Calculated properties

formula & symmetry & system & theory & remark & result \\
\hline
Ca$_{2}$PbSnO$_{6}$ & P2$_{1}$/c & - & AM05 & doubtful: it includes the strain energy of another functional's geometry & enthalpy of formation -2.0 eV/atom \\
AuAsTe & C2/m & (1 0 0) slab, film 5.9 angstroms in thickness & r2SCAN & - & avg. NN distance r$_{NN}$ 2.614 angstrom; distance between the top and bottom atomic planes of the slab 3.842 angstrom; minimum interatomic distance 2.562 angstrom \\
CaMg$_{5}$La$_{2}$ & I4/mmm & (1 0 0) slab, film 12.4 angstroms in thickness & HSE06 & - & N(E) within ~0.2 eV of E$_{F}$ 0.711 states/eV per atom \\
Mg7Zn & P3m1 & neutral Zn vacancy, 72-atom cell, Mg-rich & AM05 & doubtful: it includes the strain energy of another functional's geometry & formation enthalpy 0.9 eV \\
RhPd$_{2}$Pt$_{6}$ & Immm & - & PET-OMat-S (machine-learned potential) & - & enthalpy of formation 0.0 eV/atom \\
ordered Ag$_{3}$PTe$_{0.5}$S$_{3.5}$ & Pm & - & PBEsol+D3 & doubtful & direction-averaged hole mass m$_{h}$ (harmonic mean) 0.809 m0 \\
Ag$_{2}$CdSiSeTe$_{3}$ & Cm & (0 1 0) slab, film 8.8 angstroms in thickness & r2SCAN & - & CBM depth below vacuum 4.3 eV \\
Rb$_{2}$CrH$_{5}$ & P4/mmm & neutral point defect Va$_{\mathrm{Rb}}$, 32-site supercell & r2SCAN & not the ground state & calculated maximum gap around the Fermi energy 1.452 eV; calculated HOMO-LUMO energy gap ΔE$_{HL}$ 0.000 eV \\